1. SmCu2Si2 in #139: isotropic Eliashberg theory in r2SCAN r2SCAN superconducting transition temperature from isotropic Eliashberg theory including any spin-orbit correction 0.0 K
2. ZrNb2C3 in #164, spin-orbit: if heavy: isotropic Eliashberg theory in r2SCAN r2SCAN superconducting transition temperature from isotropic Eliashberg theory including any spin-orbit correction 8.4 K
3. beta1-Ni3Si: isotropic Eliashberg theory in r2SCAN r2SCAN superconducting transition temperature from isotropic Eliashberg theory including any spin-orbit correction 0.0 K
4. Sc5AsSe5 in C2/m: isotropic Eliashberg theory in r2SCAN r2SCAN superconducting transition temperature from isotropic Eliashberg theory including any spin-orbit correction 0.0 K
5. Dy2Pd2In in #127: isotropic Eliashberg theory in r2SCAN r2SCAN superconducting transition temperature from isotropic Eliashberg theory including any spin-orbit correction 0.1 K
6. Y3ZnS2 in #63, spin-orbit: if heavy: isotropic Eliashberg theory in r2SCAN r2SCAN superconducting transition temperature from isotropic Eliashberg theory including any spin-orbit correction 1.5 K
7. YMg2In3 in #65: isotropic Eliashberg theory in r2SCAN r2SCAN superconducting transition temperature from isotropic Eliashberg theory including any spin-orbit correction 0.0 K
8. MoNi5Cu2 in #139, spin-orbit: if heavy: isotropic Eliashberg theory in r2SCAN r2SCAN superconducting transition temperature from isotropic Eliashberg theory including any spin-orbit correction 0.0 K
9. LaPdZnSi2 in #119: isotropic Eliashberg theory in r2SCAN r2SCAN superconducting transition temperature from isotropic Eliashberg theory including any spin-orbit correction 0.0 K
10. La4BiSe3 in #166, spin-orbit: if heavy: Eliashberg theory (on r2SCAN's linear response, with PBEsol's spin-orbit correction) r2SCAN superconducting transition temperature from isotropic Eliashberg theory including any spin-orbit correction 0.0 K, anisotropic Eliashberg Tc with the r2SCAN functional (incl. SOC correction, if any) 0.1 K, dimensionless e-ph coupling constant 0.37, Allen–Dynes logarithmic average frequency 11.2 meV, Sommerfeld coefficient γ (r2SCAN, SOC-corrected where applicable) 13.03 mJ/(mol K²), product λ⟨ω²⟩ of EPC constant and mean square phonon frequency in r2SCAN, with any SOC correction 58 meV²
11. ordered Ga0.25Al0.75 in #221: isotropic Eliashberg theory in r2SCAN r2SCAN superconducting transition temperature from isotropic Eliashberg theory including any spin-orbit correction 1.9 K
12. Sc4GaS3 in #194, spin-orbit: if heavy: isotropic Eliashberg theory in r2SCAN r2SCAN superconducting transition temperature from isotropic Eliashberg theory including any spin-orbit correction 3.3 K
13. Ba2GaSn3 in #156, spin-orbit: if heavy: Eliashberg theory (on r2SCAN's linear response, with PBEsol's spin-orbit correction) r2SCAN superconducting transition temperature from isotropic Eliashberg theory including any spin-orbit correction 3.2 K, anisotropic Eliashberg Tc with the r2SCAN functional (incl. SOC correction, if any) 3.4 K, dimensionless e-ph coupling constant 0.854, Allen–Dynes logarithmic average frequency 6.6 meV, Sommerfeld coefficient γ (r2SCAN, SOC-corrected where applicable) 8.51 mJ/(mol K²), defect-free London length λL calculated with r2SCAN, including the spin-orbit correction if any 125 nm
14. Ti3GaC2 MAX phase: isotropic Eliashberg theory in r2SCAN r2SCAN superconducting transition temperature from isotropic Eliashberg theory including any spin-orbit correction 0.0 K
15. Cu7Ag in #225: isotropic Eliashberg theory in r2SCAN r2SCAN superconducting transition temperature from isotropic Eliashberg theory including any spin-orbit correction 0.0 K
16. Ti8C5 in #166: isotropic Eliashberg theory in r2SCAN r2SCAN superconducting transition temperature from isotropic Eliashberg theory including any spin-orbit correction 0.0 K
17. ScNbB3 in #63: isotropic Eliashberg theory in r2SCAN r2SCAN superconducting transition temperature from isotropic Eliashberg theory including any spin-orbit correction 0.1 K
18. In3SbTe2 in #139, spin-orbit: if heavy: Eliashberg theory (on r2SCAN's linear response, with PBEsol's spin-orbit correction) r2SCAN superconducting transition temperature from isotropic Eliashberg theory including any spin-orbit correction 0.5 K, anisotropic Eliashberg Tc with the r2SCAN functional (incl. SOC correction, if any) 0.5 K, dimensionless e-ph coupling constant 0.47, ω_log (r2SCAN, with any SOC correction) 9.5 meV, Sommerfeld coefficient γ (r2SCAN, SOC-corrected where applicable) 5.87 mJ/(mol K²), defect-free London length λL calculated with r2SCAN, including the spin-orbit correction if any 42 nm
19. CaPdIn in #189, spin-orbit: if heavy: isotropic Eliashberg theory in r2SCAN r2SCAN superconducting transition temperature from isotropic Eliashberg theory including any spin-orbit correction 0.8 K
20. SrPd2Ag3 in #191: isotropic Eliashberg theory in r2SCAN r2SCAN superconducting transition temperature from isotropic Eliashberg theory including any spin-orbit correction 0.0 K
21. hexagonal close-packed Mg, spin-orbit: if heavy: isotropic Eliashberg theory in r2SCAN r2SCAN superconducting transition temperature from isotropic Eliashberg theory including any spin-orbit correction 0.0 K
22. B2 RuGa in Pm-3m: isotropic Eliashberg theory in r2SCAN r2SCAN superconducting transition temperature from isotropic Eliashberg theory including any spin-orbit correction 1.1 K
23. L10 PdZn in P4/mmm: isotropic Eliashberg theory in r2SCAN r2SCAN superconducting transition temperature from isotropic Eliashberg theory including any spin-orbit correction 0.0 K
24. ScZrRu2 in #225: isotropic Eliashberg theory in r2SCAN r2SCAN superconducting transition temperature from isotropic Eliashberg theory including any spin-orbit correction 0.0 K